Calculated properties

According to ωB97M-V/C-PCM//B3LYP-D4, the aqueous reaction H2O2 + SiF2(OH)(GeH3) → H2O + SiF2(OH)(OGeH3) (undissociated molecules at 1 mol/L in pure water, no explicit solvent) (remark: checked against only a few measurements) has a Gibbs free energy of reaction at 25 °C of -470.3 kJ mol⁻¹. According to PBEsol ΔSCF on r2SCAN+rVV10 geometries, a C atom (in C2H2F3O2; bonded to H, 2 O and C) of reacted CF3COOH (turned into C2H2F3O2 (with H from the slab, on Si)) on hydrogen-terminated silicon (111) with one hydrogen atom on each outermost silicon atom (areal coverage of 0.87 per square nanometer) (remark: other products may be lower) has a binding energy E_b of the carbon 1s level with respect to the vacuum level of the surface without adsorbates (calibrated to one measured line) of 293.10 eV. At the r2SCAN+rVV10 level, antipolar orthorhombic ZrO2 (Pbca) with 6.25% of the cations replaced by Sc and 3.12% of the anions by H (cell and ions relaxed to zero stress, single Zr30Sc2O62H2 SQS cell) (remark: not checked against measurements) shows a short lattice constant of the pseudocubic cell of 5.028 Å, a b_pc (a_pc ≤ b_pc ≤ c_pc) of 5.086 Å and a maximum pseudocubic lattice parameter of 5.250 Å. According to G0W0@ωB97X-D3(BJ)//ωB97X-D3(BJ), gaseous SiF2(OiPr) (name: difluoro(isopropoxo)silicon) (remark: not checked against measurements) has a negative of the energy of occupied level 13 relative to vacuum, counted from the highest, degenerate levels grouped of 16.3 eV, a negative of the energy of occupied level 14 relative to vacuum, counted from the highest, degenerate levels grouped of 16.3 eV, a negative of the energy of occupied level 15 relative to vacuum, counted from the highest, degenerate levels grouped of 16.8 eV, a negative of the energy of occupied level 16 relative to vacuum, counted from the highest, degenerate levels grouped of 17.6 eV, a negative of the energy of occupied level 17 relative to vacuum, counted from the highest, degenerate levels grouped of 17.8 eV and a negative of the energy of occupied level 18 relative to vacuum, counted from the highest, degenerate levels grouped of 19.2 eV. At the PBEsol on HSE06 geometries level, the N(O)-La(Hf) associate in ordered Hf0.5Zr0.5O2 [Pc, no. 7] (ferroelectric orthorhombic phase with alternating (001) planes of Hf and Zr, q = +1, S = 1/2, at the O site neighboring 2 Hf and 2 Zr at 2.19 Å on average, near-C1 symmetry) (remark: this charge is never the stable one) shows an integrated spin density summed over all Hf sites of 0.00 electrons, an integrated spin density summed over all La sites of 0.01 electrons, an integrated spin density summed over all N sites of 0.59 electrons, an integrated spin density summed over all O sites of 0.40 electrons and an integrated spin density summed over all Zr sites of 0.01 electrons. At the GGA-PBEsol level, the band of the umbrella of CH3 bonded to N (mixed with the antisymmetric deformation of CH3 bonded to N; 6 modes per cell) at the reacting site after the step La-O-H* + Hf(NMe2)4 → La-O-Hf(NMe2)3* + HNMe2 (earlier: LaCp3 binds at O-H and loses Cp as CpH, then H2O replaces the grafted group's Cp with OH, releasing CpH (twice)) on α-cristobalite SiO2(101) with 4.9 single silanols per nm² (1.6 nm² cell) (remark: not checked against measurements; another conformer than in r2SCAN+rVV10; other bonds also changed, which the equation doesn't show; the product may have lower forms) shows a surface-normal component of the infrared intensity per cell of 4.5 km/mol. According to HSE, the In(Ga)-Be(Ga) associate in monoclinic Ga2O3 (charge 0, spin 1/2, on the Ga site with 4 O at a mean 1.84 Å and the Ga site with 6 O at a mean 2.00 Å, about C1 symmetry, nucleus: O with 1 Be at 1.84 Å, 1 Ga at 2.10 Å and 1 In at 2.22 Å, with the most spin) has an isotropic ¹⁷O hyperfine constant A_iso of -50.5 MHz, a ¹⁷O dipolar hyperfine coupling T (A∥ = a_iso + 2T) of -130 MHz, an e²qQ/h for ¹⁷O of -13.9 MHz, an electric field gradient asymmetry parameter of 0.15, a net unpaired spin inside the atomic Voronoi polyhedron of 0.891 electrons and a spin-up minus spin-down s occupation in the atom's PAW sphere of 0.013 electrons. According to r2SCAN ΔSCF, a Hf atom (bonded to 4 O at 1.97 to 2.20 Å and 1 C at 2.19 Å; bonded to the added C; 2.9 Å into the monoclinic HfO2(001) from the electrode's outer plane) at C on O's site (2.2 Å into the monoclinic HfO2(001) from the electrode's outer plane) in a stack of metal-insulator-metal stack (monoclinic HfO2(001), TaN(001) electrodes) (remark: atoms' shifts narrowly missed their lab check; one small model of the interface; the stack has a lower, rebuilt form; a final state screened by an electron from the metal, up to 1 eV under the poorly screened one; the oxide's binding energies are probably too high) has a Fermi-referenced Hf 4f binding energy of the solid minus the vacuum-referenced value for HfF4 gas of -9.30 eV. At the r2SCAN+rVV10 level, an In atom (in C6H15InN; bonded to 2 C, and to 2 O of the surface) of the adsorbed product of the step O-H* + InMe2(dmp) → O-InMe(dmp)* + CH4 (dmp = 3-dimethylaminopropyl) on (0001)-oriented wurtzite-phase ZnO, surface-hydroxylated to 5.6 bridging OH groups/nm² (areal coverage of 0.92 per square nanometer) (remark: the slab has an unscreened polarization field; the product may have lower forms) shows a length of the shortest indium–carbon bond of 2.17 Å, a longest In-C bond distance of 2.19 Å, a smallest r(In–O) to a substrate atom of 2.11 Å, a distance from In to the farthest surface O atom bonded to it of 2.17 Å and a perpendicular height above the outermost heavy atom of the adsorbate-free substrate of 1.6 Å. According to r2SCAN on HSE06 geometries, the S(O)-Lu(Hf) associate in monoclinic HfO2 (charge 0, spin 1/2, on the O site with 3 Hf at a mean 2.08 Å, about C1 symmetry, nucleus: Hf with 6 O at 2.05 to 2.23 Å and 1 S at 2.44 Å, 2.44 Å from the atom with the most spin) (remark: this charge is never the stable one; the isotropic part lacks core polarization) has a ¹⁷⁷Hf isotropic hyperfine parameter a_iso of 7.64 MHz and an axial part (A∥ − A_iso)/2 of the ¹⁷⁷Hf hyperfine tensor of 2.80 MHz. At the r²SCAN level, the substitutional-interstitial Ti-B pair (Ti on the Ru site) in Ru [P63/mmc, no. 194] (supercell with 96 lattice sites) (remark: not checked against measurements; only an order of magnitude, with no vibrational entropy) shows a base-10 logarithm of the mass-action constant for pair formation at 100 °C (dilute solution, concentrations per host atom) of 3.2 and a base-10 logarithm of the mass-action constant for pair formation at 400 °C (dilute solution, concentrations per host atom) of 2.3. According to DD-PBE0 on HSE06 geometries, the V(C)-Al(Si) associate in β-SiC (3C polytype, charge 0, spin 1/2, about Cs symmetry, nucleus: C with 4 Si at 1.86 to 1.89 Å, 4.88 Å from the atom with the most spin, mean of 2 alike) has a ¹³C isotropic hyperfine parameter a_iso of 25.6 MHz, a b(¹³C) (where A∥ = a + 2b) of 3.44 MHz and a net unpaired spin inside the atomic Voronoi polyhedron of 0.036 electrons.